First-principles data

Hg2Ta2F11 (mercury tantalum fluoride) (space group C2/c, no. 15)
functional: r²SCAN shifted to the HSE06 gap
real part of the complex refractive index at 589 nm: 1.51